Q: What does rSCAN give for a 2D sheet of Sn2Se3Te (lattice fixed to that of W2Se3Te)?
A: The D(E) averaged from about 0.2 eV below to about 0.2 eV above EF is 0.321 states/eV per atom.

Q: What does PW91 give for Pb2ZrHfO6 in I4mm?
A: The electron effective mass m* is 0.33 m_0.